First-principles data

Crystal; Space group; Case; Functional; Remark; Smallest-magnitude principal value of the ⁶⁹Ga hyperfine tensor [MHz]; ⁶⁹Ga principal hyperfine coupling constant (second largest in magnitude) [MHz]; ⁶⁹Ga A-tensor eigenvalue of largest magnitude [MHz]
alpha-gallium mononitride; -; Ga-site Sc complexed with Ga-site Fe, charge 0, spin 5/2, about C1 symmetry, nucleus: Ga with 4 N at 1.94 to 1.96 Å, 3.2 Å from the atom with the most spin; hybrid DFT (HSE06); the isotropic part lacks core polarization; 5.49; 6.15; 9.23
β-gallium sesquioxide; C2/m; Ga-site Zn complexed with O-site F, charge +1, spin 1/2, on the Ga site with 4 O at a mean 1.84 Å and the O site with 3 Ga at a mean 1.91 Å, about C1 symmetry, nucleus: Ga with 4 O at 1.82 to 1.88 Å, 3.28 Å from the atom with the most spin; hybrid DFT (HSE06); the isotropic part lacks core polarization; -30.7; -31.7; -32.6